Calculated properties

germanium dangling bond back-bonded to three germanium atoms near the interface of HfO2 with Ge(001), 0.7 Å into the Ge from interface 2, the lower (001) face of Ge against HfO2, total charge +1, reaction: Ge-H + H on an anion → bare Ge + H2
functional: DFT-HSE06
remark: one path at one site in one model; the end was held apart, and is no minimum; the H2 is bound to the site; not checked against measurements
energy of the final state relative to the neutral dangling bond alone, H2 in the gas and a hole at the valence edge of Ge: 0.24 eV